## monoclinic hafnium(IV) oxide [#14], N–Ba complex (N_O–Ba_Hf), charge +2, spin 1/2, on the O site with 3 Hf at a mean 2.08 Å, about C1 symmetry, nucleus: O with 1 N at 1.34 Å, 2 Hf at 2.11 to 2.53 Å and 1 Ba at 2.46 Å, 1.34 Å from the atom with the most spin
hybrid DFT (HSE06) results
principal ¹⁷O hyperfine value (smallest in size): 11.5 MHz
principal ¹⁷O hyperfine value (middle in size): 14.0 MHz
principal ¹⁷O hyperfine value (largest in size): -66.5 MHz
core-polarization part of the isotropic ¹⁷O hyperfine coupling: 19.6 MHz

## alpha-aluminum(III) oxide, Al-site Rh, charge +2, spin 1, about C1 symmetry, nucleus: O with 4 Al at 1.85 to 2.02 Å, 3.48 Å from the atom with the most spin, mean of 2 alike
hybrid DFT (HSE06) results
principal ¹⁷O hyperfine value (smallest in size): 0.11 MHz
principal ¹⁷O hyperfine value (middle in size): 0.15 MHz
principal ¹⁷O hyperfine value (largest in size): -5.84 MHz
core-polarization part of the isotropic ¹⁷O hyperfine coupling: 1.46 MHz